crystal  symmetry  system  theory  remark  result
non-crystalline Al₂O₃ with 7.2 surface OH groups per square nanometer  -  reaction [C2H3O2]* + AlMe2(OiPr) → Me* + [C2H3O2]AlMe(OiPr)* (AlMe2(OiPr) = isopropoxodimethylaluminium) at a full inhibitor layer of acetic acid (bound by AcOH + OH* → C2H3O2* + H2O; 5.4 per nm²), 1.11 nm² supercell, gas pressure 10 Pa  transition-state theory on r²SCAN+rVV10  not checked against measurements; one patch of a glass that a learned potential made; the product can fall back, so it assumes a further step that takes 1 s; the reference layer relaxed to a lower form; the slab has a lower form; with estimated vibrations  common logarithm of the net per-site reaction rate in s⁻¹ at 150 °C, competition from other reactions ignored -20.7; common logarithm of the net per-site reaction rate in s⁻¹ at 250 °C, competition from other reactions ignored -20.3; common logarithm of the net per-site reaction rate in s⁻¹ at 350 °C, competition from other reactions ignored -20.0
polar orthorhombic HfO₂  Pca2₁  tantalum dopant on a hafnium site, spin state with total moment 1 μB for defect charge -2 and 0 μB for defect charge -3, metastable form of the defect at charge -3  HSE  one charge is never the lowest (negative U); such values missed their lab check  PL FWHM (0 K, hole capture, initial charge -3) 0.38 eV
Al₃Y  P6₃/mmc  yttrium self-interstitial  r²SCAN  this method missed its lab check on diffusion in compounds; a lower path may exist  migration barrier in the basal plane 1.66 eV; Q⊥c (formation plus migration), stoichiometric crystal at 300 °C 7.02 eV; c-axis migration barrier 1.66 eV; activation energy for diffusion along c (formation + migration), stoichiometric crystal at 300 °C 7.02 eV; Em (∥ c) from the lowest metastable minimum on the path 0.93 eV
amorphous InGaZnO4  -  nearest metal to an H on metal at an O vacancy holding one H (charge -1; with two electrons trapped on metals)  LAK on r²SCAN geometries  such values missed their lab check, which had only other elements; a learned potential made the glass; most sites may ionize in a larger cell; some sites include a lasting rearrangement of the glass; most sites are probably less stable than at charge +1  mean absolute ¹¹⁵In NQCC (C_Q) for 13 sites occupied by In 284 MHz; smallest ¹¹⁵In NMR quadrupolar coupling magnitude C_Q among 13 sites where the atom in question is indium 92 MHz; ¹¹⁵In C_Q magnitude (max. of 13 In sites) 410 MHz; 1σ spread in the magnitude of C_Q(¹¹⁵In) across 13 In sites 87 MHz; size of the quadrupole coupling C_Q of ¹¹⁵In (mean over the 5 sites where it's bonded to 4 O and 1 H) 276 MHz; size of the quadrupole coupling C_Q of ¹¹⁵In (mean over the 6 sites where it's bonded to 5 O and 1 H) 251 MHz
diamond cubic Si  Fd-3m  interstitial Au, net spin 0 μB at charge +1 and 1 μB at charge 0  r²SCAN  one charge is never the lowest (negative U); this method missed its lab check  trap level Et − Ev (+/0) 0.66 eV; trap depth Ec − Et (+/0) 0.11 eV
splitting of surface-bound SiHF₂ into surface-bound SiF₂ and one hydrogen adatom on the nickel/silicon-terminated (010) face of NiSi (b the shortest axis, c the longest)  -  -  r²SCAN+rVV10//rev-vdW-DF2  the same calculation in rev-vdW-DF2 missed its lab check  barrier height from the adsorbed reactant to the transition state 0.26 eV
gas-phase reaction Ti2I8 → 2 TiI4  -  -  rev-vdW-DF2//PBE0-D3(BJ)  not checked against measurements  ΔH_298 of dissociation 11.1 kJ mol⁻¹
C₂H₆(ads) on clean Ru(0001)  -  adsorbed as the whole molecule, 0.99 per square nanometre  r²SCAN+rVV10  -  adsorbate charge state from Bader charge analysis (net charge, electron gain negative) 0.00 e; adsorption-induced work function change -0.55 eV
metathesis reaction Co(CH₂CHCH₂)(CO)₃ + Zn(C₂H₅)₂ → Co(C₂H₅)(CO)₃ + Zn(CH₂CHCH₂)(C₂H₅) in the gas phase  -  -  PW6B95-D3(BJ)//ωB97X-D3(BJ)  not checked against measurements; the saddle lies below the separated products  H(TS) − H(separated reactants) at 298 K on the singlet (S = 0) surface 48.0 kJ mol⁻¹
amorphous phase of In-Ga-Zn-O with 1:3:6 cation stoichiometry  -  7 In atoms, non-defective cell, melt-quench realization 1  LAK on r²SCAN geometries  such values missed their lab check, which had only other elements; a learned potential made the glass  average magnitude of the ¹¹⁵In quadrupole coupling constant C_Q over all In atoms 180 MHz; mean indium-115 quadrupolar coupling magnitude C_Q for the 3 atoms with 5 oxygen nearest neighbours 231 MHz; mean indium-115 quadrupolar coupling magnitude C_Q for the 3 atoms with 6 oxygen nearest neighbours 114 MHz
hydroxylated β-Ga2O3(010), with 5.8 terminal OH and 5.8 bridging OH per nm²  -  surface O atom (bonded to H and Ga, and to Hf of the adsorbate; 0.3 Å below the adsorbate-free surface's top heavy atom; one of 2 alike) beside the adsorbed product of the step O-H* + Hf(NEtMe)4 → O-Hf(NEtMe)3* + HNEtMe, coverage 0.73 per nm²  r²SCAN on r²SCAN+rVV10 geometries  the product may have lower forms  Bader effective charge of oxygen in the ground state -1.29 e; Bader charge on O in the core-hole state, including the charge of the hole -0.99 e; range of initial-state O 1s core-level shifts among like atoms (max − min) 0.26 eV
α-cristobalite SiO2(101) with 4.9 single silanols per nm²  -  ordered monolayer of the aminosilane C16H37NSi (O-H* + R-SiMe2(NMe2) → O-SiMe2R* + HNMe2, R = dodecyl), 2.45 molecules per nm², 2 per cell  optB88-vdW on rev-vdW-DF2 geometries  not checked against measurements  reaction energy per molecule relative to the uncoated surface and gas-phase molecules (negative = favorable) -2.05 eV
amorphous phase of In-Ga-Zn-O with 1:1:4 cation stoichiometry  -  In atom (bonded to 5 O at 1.99 to 2.41 Å), non-defective cell, melt-quench realization 3  r²SCAN  such values missed their lab check, which had only other elements; a learned potential made the glass; the sign means little, as η is near 1  ¹¹⁵In quadrupolar coupling constant C_Q 329 MHz; asymmetry parameter of the nuclear quadrupole interaction 0.93
ordered Hf₀.₅Zr₀.₅O₂  Pc  copper dopant on a hafnium site, spin state with total moment 3 μB for defect charge +2 and 4 μB for defect charge +1, metastable form of the defect at charge +1  r²SCAN  the same atoms are lower as another defect; one charge is never the lowest (negative U); one charge would lose its carrier to a band; this method missed its lab check  trap level Et − Ev (2+/+) -0.19 eV; trap depth Ec − Et (2+/+) 4.66 eV
AlCl⁻ + H dissociation channel of electron attachment to an isolated AlHCl molecule  -  -  ωB97M-V//ωB97X-D3(BJ)  not checked against measurements  thermochemical threshold at 0 K 1.33 eV
acetylacetone (enol) adsorbed on TiN(111), with a full layer of O in the places of the next N, and H on one O in three  -  coverage 1.08 per nm², intact  vdW-DF2  not checked against measurements; an idealized termination  electronic adsorption energy ΔE_ads, exothermic negative -0.94 eV